{"compound": "Th2C", "space_group": "No. 227", "method": "DFT (r2SCAN)", "calculated energy band gap [eV]": 0.00}